gaseous C6H5F⁺, doublet, cation of: fluorobenzene
functional: ωB97X-D3(BJ)
minimum Hirshfeld spin population on a single CH group: 0.03
maximum Hirshfeld spin on an individual CH fragment: 0.37

gaseous OPh, name: phenoxyl radical
functional: ωB97X-D3(BJ)
minimum Hirshfeld spin population on a single CH group: -0.06
maximum Hirshfeld spin on an individual CH fragment: 0.29